| crystal | case | method | remark | result |
|---|---|---|---|---|
| pristine TiN(100) | reaction Ru(chd)(CO)3 → Ru(chd)(CO)2* + CO* (Ru(chd)(CO)3 = tricarbonyl(1,3-cyclohexadiene)ruthenium) at a full inhibitor layer of trimethoxy(propyl)silane (bound by Si(nPr)(OMe)3 → SiC5H13O2* + CH3O*; 1.7 per nm²), less one molecule per cell,, cell footprint 1.78 nm², gas pressure set to 10 Pa | transition-state theory on optB88-vdW//r²SCAN+rVV10 | not checked against measurements; the product can fall back, so it assumes a further step that takes 1 s; with estimated vibrations | common logarithm of the net per-site reaction rate in s⁻¹ at 150 °C, competition from other reactions ignored -5.7; common logarithm of the net per-site reaction rate in s⁻¹ at 250 °C, competition from other reactions ignored -7.5; common logarithm of the net per-site reaction rate in s⁻¹ at 350 °C, competition from other reactions ignored -8.8 |
| amorphous SiO2 with Si-bound CH3 groups at an areal density of 4.1 nm⁻² | reaction Hf(NEtMe)4 → Hf(NEtMe)3* + NEtMe* (opening one of the surface's Si-O bonds; Hf(NEtMe)4 = tetrakis(ethylmethylamido)hafnium), 1.45 nm² periodic slab model | optB88-vdW//r²SCAN+rVV10 | r2SCAN+rVV10 missed its lab check on barriers; a lower path may exist; may include the release of crowding strain; one patch of a glass that a learned potential made; the saddle covers only part of the step; the slab may have a lower form | ΔE‡ (from the adsorbed state) 1.72 eV; ΔE‡ relative to the separated reactants 0.49 eV |